Calculated properties

At the RPBE on r2SCAN geometries level, magnesium diffusion by exchange with a vacancy in HfB₂ (No. 191) (occupying the Hf lattice site, associated with a missing Hf atom) (remark: not checked against measurements; may not be converged with the cell's size) shows a solute-vacancy binding energy (positive if they attract) of -0.32 eV.
At the HSE level, a pair made of zirconium on the aluminum site and titanium on the aluminum site in AlN (charge 0, spin 1, about Cs symmetry, nucleus: Al with 4 N at 1.86 to 1.89 Å, 5.46 Å from the atom with the most spin, mean of 2 alike) (remark: the ground state is unsure) shows a quadrupole coupling eQVzz/h of ²⁷Al of -2.07 MHz, a field-gradient asymmetry η of 0.73, a net spin on the atom (in its Voronoi cell) of 0.004 electrons, a net s spin on the atom (in its PAW sphere) of 0.001 electrons and a net p spin on the atom (in its PAW sphere) of 0.002 electrons.
According to r²SCAN, cleavage through a sheet of Si on Mo sites in the (100) plane of Mo (No. 229) (Si coverage 2.52 atoms nm⁻² or 1 per 4 primitive 1×1 cells, no net cell charge, cleavage through a 1.58 Å interlayer gap) (remark: r2SCAN probably overstates the clean faces' magnetism) has a largest atomic magnetic moment (at a rigid opening of 2.2 Å) of 0.60 μB and a largest atomic magnetic moment (rigidly separated, far apart) of 0.64 μB.
According to RPBE//rev-vdW-DF2, the decomposition of chemisorbed or physisorbed CH₂CH to surface-bound C₂H₂ and H on Si/Ti-terminated Ti₅Si₃(0001) (remark: not checked against measurements; the program warned about an electronic state) has a reaction energy (each species adsorbed separately) of -1.84 eV.
At the HSE level, Fe on Ga's site next to S on O's site in β-Ga2O3 (C2/m) (in its lowest form at each charge) (remark: the supercell may bias an open shell's anisotropy; not checked against measurements) shows a lowest principal value of the elastic dipole (positive if it expands the crystal) (charge 0) of 11.2 eV, a middle principal value of the elastic dipole (positive if it expands the crystal) (charge 0) of 13.6 eV and a highest principal value of the elastic dipole (positive if it expands the crystal) (charge 0) of 19.3 eV.
At the GGA-PBEsol level, the band of the scissor of NH2 bonded to Si (the lower in wavenumber of 2 such; 2 modes per cell) at the reacting site after the step Ru(chd)(CO)3 → Ru(chd)(CO)2* + CO (chd = 1,3-cyclohexadiene) on β-Si₃N₄(0001) surface terminated with 6.0 NH₂ and 6.0 NH per nm² (1.5 nm² per periodic cell) (remark: such values missed their lab check in r2SCAN+rVV10; the product may have lower forms) shows a harmonic wavenumber (intensity-weighted mean) of 1444 cm-1.
According to TASK, a •In≡P2O dangling bond with an added F, near the HfO₂/InP(001) interface with In termination (in InP, 1.0 Å from the lower cation-terminated InP(001)/HfO₂ interface (no. 2)) (remark: one site in one model; shallow levels aren't counted; a lower structure may be missing; the passivant doesn't stay bonded at the defect; the defect moves or rebonds away from this site; its depth differs with its charge) has a stable charge with the Fermi level at the VBM of InP of 2 e and a stable charge with the Fermi level at the CBM of InP of 0.00 e.
At the r2SCAN+rVV10 level, europium-doped ZrO₂ in the polar Pca2_1 phase, Eu on 6.25% of cation sites with compensating V_O on 1.56% of O sites (unstressed, one Zr₃₀Eu₂O₆₃ SQS, uniform polarization inversion, SA-type oxygen displacement across the cation planes, Pbcm structure on the path) (remark: 4f levels left out) shows a volume per cation site (at the transition state) of 33.61 Å³ and a calculated band gap (at the transition state) of 3.5 eV.
According to HSE, V_O + N near the interface of a-ZrO₂ on a-Al₂O₃ (distance from interface 1 into the amorphous Al₂O₃: 0.1 Å) (remark: one site in one model; a metastable level; includes a wider rearrangement of the stack; this method missed its lab check) has a transition level above valence band of amorphous ZrO2 (0/-1) of 2.08 eV.
According to r2SCAN+rVV10, an N atom (in C8H24N4Ta; bonded to 2 C and Ta) of the adsorbed product of the step O-H* + Ta(NMe2)5 → O-Ta(NMe2)4* + HNMe2 on (111) facet of In₂O₃ in the bixbyite structure, hydroxylated to 3.4 bridging OH per nm² (at a coverage of 0.56/nm²) (remark: the product may have lower forms) has a bond length N-C of 1.45 Å, a bond length N-Ta of 1.97 Å and a height above the adsorbate-free surface's top heavy atom of 3.1 Å.
At the PBE0-D3(BJ)//ωB97X-D3(BJ) level, an intermediate of the gas-phase insertion AlF3 + GeH2 → Al(GeH2F)F2 (singlet, with both the old and the new bonds) (remark: not checked against measurements) shows an enthalpy at 298 K relative to the separated reactants of -119.5 kJ/mol.
According to PBEsol on HSE06 geometries, Cl on O's site next to Y on Zr's site in monoclinic ZrO2 (P21/c) (charge -1, spin 1/2, on the O site with 3 Zr at a mean 2.09 Å, about C1 symmetry) has a net spin on all the Cl atoms of 0.01 electrons, a net spin on all the O atoms of 0.30 electrons, a net spin on all the Y atoms of 0.00 electrons and a net spin on all the Zr atoms of 0.68 electrons.